r2SCAN meta-GGA gives TiV5Au2 in P-4m2 a largest spin magnetic moment in an atom-centered sphere of 1.33 μ_B, an avg. spin splitting (VBM − 1 eV to VBM) of 0.023 eV, a mean spin splitting ⟨ΔE_s⟩ of the empty bands (lowest 1 eV) of 0.054 eV, a maximal spin polarization P of the charge current of 12 % and a relative energy of the lowest-lying non-altermagnetic spin structure (lowest altermagnet taken as zero) of 13 meV per magnetic atom.
r2SCAN+rVV10 gives Sn₃Se₂S₂ in C2/m a m* of holes at 9° from the c-axis of 0.33 mₑ, an effective mass of holes in the b direction of 0.48 mₑ and a hole effective mass at 9 degrees from the direction perpendicular to the bc plane of 2.3 mₑ.
r2SCAN meta-GGA gives La₈In₂Bi in C2/m a 5p orbital population per In atom (occupied states) of 2.0, a barycentre of the filled part of the In 5p band referenced to the Fermi energy of -1.34 eV, a 6s orbital population per Bi atom (occupied states) of 1.6, a barycentre of the filled part of the Bi 6s band referenced to the Fermi energy of -10.99 eV, a 6p orbital population per Bi atom (occupied states) of 3.5 and a barycentre of the filled part of the Bi 6p band referenced to the Fermi energy of -2.73 eV.
r2SCAN meta-GGA gives Mn₂Pd₃Ge in C2/m a mean Bader basin volume V_Bader of Mn of 11.1 Å^3, a mean Bader basin volume V_Bader of Pd of 17.3 Å^3 and a mean Bader basin volume V_Bader of Ge of 14.9 Å^3.
r2SCAN meta-GGA predicts that Ag2S in Cmcm has a compression modulus of 35 GPa.
r2SCAN meta-GGA predicts that Sc6GaSb2 in P-62m has an interband ε_2 at 3 eV of 10 and an interband ε_2 at 5 eV of 8.1.
r2SCAN meta-GGA gives Cu₂AgZn₂Ga₂ in C2/m a Cu 3d projected DOS at the Fermi level (states/eV per Cu atom) of 0.074, an Ag 4d projected DOS at the Fermi level (states/eV per Ag atom) of 0.067, a Zn 3d projected DOS at the Fermi level (states/eV per Zn atom) of 0.008, a Ga 4s projected DOS at the Fermi level (states/eV per Ga atom) of 0.11 and a Ga 4p projected DOS at the Fermi level (states/eV per Ga atom) of 0.33.
r2SCAN shifted to the HSE06 gap gives TlCeCuS₃ in Cmcm a RI at 589 nm (along a) of 3.56, a refractive index along the b axis at 589 nm of 3.00 and a n (E ∥ c, λ = 589 nm) of 3.76.
r2SCAN meta-GGA gives Co4NiRhIr2 in P4/mmm a N(E_F) with SOC of 0.78 per eV per atom and a cohesive energy E_c including the spin-orbit interaction of 5.10 eV atom⁻¹.
r2SCAN meta-GGA gives calcite (calcium carbonate) a compression modulus of 83 GPa. Experiment gives it a bulk modulus of 74.8 GPa (calcite).
r2SCAN meta-GGA predicts that Sc₁₄ZrNb in Amm2 has an absolute value of the nuclear quadrupole coupling constant of niobium of 55.4 MHz and a highest Nb NQR frequency of 9.23 MHz.
r2SCAN meta-GGA gives Fe₂Co₃Al in Cmmm a mean Bader effective charge Q_B of Fe of 0.26 e, a mean Bader effective charge Q_B of Co of -0.80 e and a mean Bader effective charge Q_B of Al of 1.88 e.